{"compound": "Sr7Au5", "space_group": "C2/m", "system": "(101) surface", "method": "r2SCAN", "surface energy per unit area [J m⁻²]": 0.48}
{"compound": "NiSO4(221)", "space_group": "Cmcm, No. 63", "method": "r2SCAN+U+rVV10", "surface energy per unit area [J m⁻²]": 1.05}
{"compound": "Ru2InO6(0001)", "space_group": "P-3m1, No. 164", "method": "r2SCAN", "surface energy per unit area [J m⁻²]": 0.80}
{"compound": "MnZnSiO4(3-1-21)", "space_group": "R-3, No. 148", "method": "r2SCAN+U", "remark": "perhaps lowered by a distortion", "surface energy per unit area [J m⁻²]": 1.12}
{"compound": "AgDyO2(01-12)", "space_group": "R-3m, No. 166", "method": "r2SCAN", "surface energy per unit area [J m⁻²]": 0.80}
{"compound": "GaTi3N(130)", "space_group": "Cmcm, No. 63", "method": "r2SCAN", "surface energy per unit area [J m⁻²]": 1.99}
{"compound": "Ni3W2Si(11-22)", "space_group": "P63/mmc, No. 194", "method": "r2SCAN", "surface energy per unit area [J m⁻²]": 3.05}
{"compound": "K7Cs6(10-13)", "space_group": "P63/mmc, No. 194", "method": "r2SCAN+rVV10", "surface energy per unit area [J m⁻²]": 0.13}
{"compound": "InPt4Pr(331)", "space_group": "F-43m, No. 216", "method": "r2SCAN", "surface energy per unit area [J m⁻²]": 1.37}
{"compound": "Pd2HfGa", "space_group": "Fm-3m", "system": "(111) surface", "method": "r2SCAN", "surface energy per unit area [J m⁻²]": 1.62}
{"compound": "Na2SnTeO6", "space_group": "P21/c", "system": "(10-1) surface", "method": "r2SCAN", "surface energy per unit area [J m⁻²]": 1.40}
{"compound": "Ir3ZrMg2(132)", "space_group": "Cmmm, No. 65", "method": "PBEsol", "surface energy per unit area [J m⁻²]": 2.13}